Computed values

V2LaLiO7 (I-4m2, tetragonal) / GW (G0W0 from PBE) / computed smallest valence-to-conduction band gap at the same k-point: 1.906 eV
BN (P-6m2, hexagonal) / vdW-DF / average electron effective mass: 0.77 m_0
SnSi3Ge4 (P-4m2, tetragonal) / PET-MAD-S 1.6 (machine-learned potential) / cell volume per atom: 23.1 A^3/atom
TiN (Fm-3m), on the lattice of ZrN / LDA / electronic DOS in a window of about ±0.2 eV centered on the Fermi energy: 0.568 states/eV per atom / mean Fermi velocity ⟨v_F⟩: 5.589 10⁵ m/s / shear modulus (VRH average): 90.87 GPa / Young's modulus (Voigt–Reuss–Hill average): 204.0 GPa / single-crystal elastic constant C11: 159.1 GPa / single-crystal elastic constant C12: 55.41 GPa [experimental value: unstrained TiN (NaCl type, Fm-3m): Young's modulus 390 GPa; unstrained TiN (cubic, Fm-3m): shear modulus 192 GPa]
MnFePtNi5 (Immm), -1% uniaxial strain along [001] / GGA-PBEsol / lattice parameter a: 5.083 Å / unit-cell edge length b: 5.083 Å / unit-cell parameter c: 7.068 Å / density: 10.90 g cm⁻³ / mean nearest-neighbour distance: 2.520 Å / d_min(Ni–first shell): 2.520 Å
Ga3AlN4 (Pm) / GGA-PBE / m_h* (harmonic average over directions): 0.559 m_0
LiAlPtSn (F-43m) / LDA (remark: without LO-TO splitting) / highest phonon wavenumber at q = 0 (without LO–TO splitting): 348 cm^-1
Ta2Si3C5 (P3m1) / GGA-PBE / E_form: -0.05 eV atom⁻¹